First-principles data

compound; space group; theory; remark; result
Rh4CuAl3 intermetallic; No. 166; r2SCAN; metallic, and in good metals electrons carry most of the heat; "Pugh's ductility index (B/G) 2.01; longitudinal sound velocity 6.35 km/s; transverse speed of sound 3.48 km/s; average speed of sound 3.88 km/s; Debye temperature θD 490 K; minimum lattice contribution to the thermal conductivity 1.3 W/m-K"
RbLaNb2O7; Imma; r2SCAN; -; E_f -3.10 eV atom⁻¹
yttrium zinc indium selenide YZnInSe3; No. 63; r2SCAN + SOC; -; "VB spin splitting 0.00 meV; k-linear spin-splitting coefficient of the valence band 0.00 eV Å; conduction-band spin splitting 0.00 meV; spin-splitting strength α in the conduction band 0.00 eV Å"
barium chromium sulfide BaCr6S8; No. 148; r2SCAN; -; elastic constant C15 -2.3 GPa
Ba4BiO15ScTi4; No. 65; r2SCAN; -; "mean Ba Bader volume 20.5 Å^3; mean Bi Bader volume 18.3 Å^3; mean Sc Bader volume 7.7 Å^3; mean Ti Bader volume 6.9 Å^3; mean O Bader volume 12.3 Å^3"
barium copper fluoride BaCuF6; No. 166; r2SCAN; -; "Ba 5p orbital occupancy per atom 6.0; Ba 5p-band center vs. EF (occupied states) -8.90 eV; Cu 3d orbital occupancy per atom 8.6; Cu 3d-band center vs. EF (occupied states) -4.37 eV; F 2p orbital occupancy per atom 5.6; F 2p-band center vs. EF (occupied states) -2.18 eV"
NiRh4Pd intermetallic; No. 123; r2SCAN; -; "Drude plasma frequency 6.48 eV; square root of the mean-square Fermi velocity 3.95 ×10⁵ m/s; interconnect figure of merit ρλ 5.21 ×10⁻¹⁶ Ω m²; lowest free-carrier plasma energy 5.65 eV; maximum plasma frequency 6.85 eV; ρ0λ along the best axis 4.58 ×10⁻¹⁶ Ω m²"
RhIr2Pt intermetallic; No. 25; r2SCAN; -; "average Bader charge of Rh 0.14 e; average Bader charge of Ir 0.02 e; average Bader charge of Pt -0.19 e"